Simulation summary

At the DFT (PBEsol) level, monoclinic B2NP [Cm] shows a minimum first-shell coordination distance d_min of B of 1.542 Å and a longest B bond length in the first coordination shell of 1.936 Å.

At the DFT (PBE) level, monoclinic Ni4B3 shows a minimum first-shell coordination distance d_min of B of 1.873 Å and a longest B bond length in the first coordination shell of 2.137 Å.

At the rev-vdW-DF2 level, Al3B5N8 [C2] shows a minimum first-shell coordination distance d_min of B of 1.449 Å and a longest B bond length in the first coordination shell of 1.569 Å.

At the DFT (PBE) level, monoclinic Sc4InB2N7 [Cm] shows a minimum first-shell coordination distance d_min of B of 1.380 Å and a longest B bond length in the first coordination shell of 1.420 Å.